[DFT (PBE)] ZnSO4·H2O (space group C2/c): net spin moment = 0.00 μB/atom